surface reaction AlH$_3$(ads) + ScI$_3$(ads) → AlH$_3$I(ads) + ScI$_2$(ads) on Al/Sc-terminated Al$_3$Sc(111) by r²SCAN+rVV10//rev-vdW-DF2 (remark: this method puts whole depositions too far uphill; a pose with a barely broken bond is lower) -> reaction energy (each species adsorbed separately) 1.37 eV
bare W(110), reaction PhCOOH → C7H5O2* + H* (by O-H scission; PhCOOH = benzoic acid), 1.13 nm² cell by r²SCAN+rVV10 (remark: not checked against measurements) -> reaction energy (from the separated reactants to the adsorbed products, with the surface annealed) -5.74 eV
reaction Al(C2H5)(Cp)* → Al(C2H5)* + (Cp)* on Al/Rh-terminated RhAl(110) by RPBE//rev-vdW-DF2 (remark: this method puts whole depositions too far uphill) -> reaction energy (each species adsorbed separately) -0.19 eV
bare Co(0001) slab, reaction BuSH → SBu* + H* (by S-H scission; BuSH = butanethiol), simulation cell cross-section 0.84 nm² by r²SCAN+rVV10 (remark: not checked against measurements) -> reaction energy (from the separated reactants to the adsorbed products) -2.66 eV
reaction Al(N(CH3)2)(CH3)2* → Al(N(CH3)2)(CH3)* + CH3* on Mo(110) by RPBE//rev-vdW-DF2 (remark: this method puts whole depositions too far uphill) -> reaction energy (each species adsorbed separately) -0.53 eV
reaction CO* → C* + O* on Si-terminated CoSi2(111) precovered with 16.1 Si per nm², cell cross-section 1.12 nm^2 by RPBE//rev-vdW-DF2 (remark: not checked against measurements; the surface itself rearranges) -> reaction energy (each species adsorbed separately) 0.51 eV
CH$_3$C(CH$_2$)C(CH$_2$)CH$_2$(a) → CH$_3$C(CH)C(CH$_2$)CH$_2$(a) + H(a) on the Ru(10$\bar{1}$5) facet by optB88-vdW//rev-vdW-DF2 (remark: not checked against measurements) -> reaction energy (each species adsorbed separately) -0.08 eV
amorphous Al2O3 with 7.2 OH per nm², reaction [C2H3O2]* + Mo(cht)(CO)3 → [C2H3O2]Mo(cht)(CO)2* + CO (Mo(cht)(CO)3 = tricarbonyl(cycloheptatriene)molybdenum) at a full inhibitor layer of acetic acid (bound by AcOH + OH* → C2H3O2* + H2O; 5.4 per nm²), less one molecule per cell,, 1.11 nm² cell by r²SCAN+rVV10 (remark: not checked against measurements; one patch of a glass that a learned potential made; the reference layer relaxed to a lower form; the slab has a lower form) -> reaction energy (from the separated reactants to the adsorbed products) 0.37 eV, reaction energy (from the separated reactants to the separated products) 0.67 eV
pristine tetragonal SrTiO$_3$(001) with SrO termination, etch step Cl2(g) → Cl (on 1 O and 2 Sr) + Cl (on 2 Sr) (Cl2 breaking its Cl-Cl bond), 1.21 nm^2 surface supercell by rev-vdW-DF2//r²SCAN+rVV10 (remark: not checked against measurements) -> reaction energy (from the separated reactants to the product) -1.97 eV
Al(acac)Cl* → Al(acac)* + Cl* on the Al/Ni-terminated NiAl(110) surface, acac: acetylacetonate by r²SCAN+rVV10//rev-vdW-DF2 (remark: this method puts whole depositions too far uphill) -> reaction energy (each species adsorbed separately) 0.55 eV
Si$_3$N$_4$ (amorphous, surface NH$_2$: 4.3 nm⁻², surface NH: 4.3 nm⁻²), etch step (*N)3Si(NH2) + HF(g) → (*N)2SiF(NH2) + *NH (HF breaking the Si-N back bond, with a neighbouring group of the surface as the proton's relay), reaction site: Si, initial bonds to N: 1.73, 1.73, 1.79 and 1.79 Å, bond broken: 1.79 Å, cell area: 1.16 nm² by RPBE//r²SCAN+rVV10 (remark: not checked against measurements; its edge-sharing tetrahedra may be unusually reactive; one patch of a glass that a learned potential made; one site of one small amorphous model; the surface is metastable, as it has a lower form) -> reaction energy (from the separated reactants to the product) -1.66 eV
transfer of one oxygen atom from adsorbed PtO(acac) to the Pt(111) surface to leave adsorbed Pt(acac), acac: acetylacetonate by r²SCAN+rVV10//rev-vdW-DF2 (remark: this method puts whole depositions too far uphill) -> reaction energy (each species adsorbed separately) -0.05 eV
reaction TiBr* → Ti* + Br* on Si-terminated TiSi(210) (axes b < c < a) by rev-vdW-DF2 (remark: this method puts whole depositions too far uphill) -> reaction energy (each species adsorbed separately) 1.04 eV
dissociation of adsorbed cyclo[CH(SiI$_3$)CHCHCHCH] into adsorbed Cp and adsorbed SiI$_3$ on Si-terminated C54-TiSi$_2$(111) by RPBE//rev-vdW-DF2 (remark: not checked against measurements; the surface itself rearranges) -> reaction energy (each species adsorbed separately) -0.77 eV
cyclo[CH(CH$_2$CH$_3$)CH$_2$CH$_2$CH$_2$CH$_2$](ads) → cyclo[C(CH$_2$CH$_3$)CH$_2$CH$_2$CH$_2$CH$_2$](ads) + H(ads) over Si-terminated NiSi$_2$ (111) by RPBE//rev-vdW-DF2 (remark: not checked against measurements) -> reaction energy (each species adsorbed separately) 0.17 eV
cyclo[CH(O)CHCH$_2$CH$_2$CHCH]* + O* → cyclo[CH(O)CHCH$_2$CHCHCH]* + OH* on Rh(211) by rev-vdW-DF2 (remark: not checked against measurements) -> reaction energy (each species adsorbed separately) -0.66 eV